DFT results

Formula & Symmetry & Theory & Unit-cell parameter a [angstrom] & Cell parameter along the c axis [angstrom] \\
\hline
Ir8SeO15 & R3, no. 146 & r2SCAN & 7.157 & 16.60 \\